First-principles data

Within rev-vdW-DF2, BH2OC(CH3)(CHC(CH3)(O)) adsorbed on Mo(110) is found to have a shortest B–Mo bond length between adsorbate and surface of 2.32 Å, a shortest H–Mo bond length between adsorbate and surface of 1.97 Å, a shortest O–Mo bond length between adsorbate and surface of 1.99 Å, a shortest C–Mo bond length between adsorbate and surface of 2.23 Å, a B-H bond length of the adsorbed species of 1.28 Å and a B-O bond length of the adsorbed species of 1.47 Å.